Simulation summary

Task: estimate the r2SCAN result for BaNi2P4 in Fddd.
Answer: unscreened free-carrier plasma energy ħω_p 2.66 eV, lowest of the three principal unscreened plasma energies 2.33 eV, first (lowest) plasmon energy 16.84 eV, solar absorptance at zero transmittance 54 %, visible light transmittance of a 10 nm film 31 % and hyperbolic window width 0.00 eV

Q: What does r2SCAN give for Sr3AuIn in C2/m?
A: The unscreened free-carrier plasma energy ħω_p is 1.97 eV, the lowest of the three principal unscreened plasma energies is 1.43 eV, the first (lowest) plasmon energy is 9.36 eV, the localized surface plasmon resonance quality factor −ε_1/ε_2 at 633 nm is 0.65, the solar absorptance at zero transmittance is 40 % and the visible light transmittance of a 10 nm film is 41 %.

Task: estimate the r2SCAN result for CuAu5 in C2/m.
Answer: unscreened free-carrier plasma energy ħω_p 8.36 eV, lowest of the three principal unscreened plasma energies 8.02 eV, localized surface plasmon resonance quality factor −ε_1/ε_2 at 633 nm 1.9, solar absorptance at zero transmittance 22 %, visible light transmittance of a 10 nm film 48 % and hyperbolic window width 0.00 eV

Q: What does r2SCAN give for Ni4Rh5 in I4/mmm?
A: The unscreened free-carrier plasma energy ħω_p is 5.10 eV, the lowest of the three principal unscreened plasma energies is 5.01 eV, the first (lowest) plasmon energy is 8.52 eV, the localized surface plasmon resonance quality factor −ε_1/ε_2 at 633 nm is 0.63, the solar absorptance at zero transmittance is 24 % and the visible light transmittance of a 10 nm film is 13 %.